Computed values

tetragonal Cr2NiPtN [P4/mmm]; DFT (r2SCAN) (remark: doubtful: the cell and its end members may not have kept one structure); energy of mixing ΔE_mix (reference states: Ni3PtN and Cr3PtN, both in space group Pm-3m) -168.2 meV per atom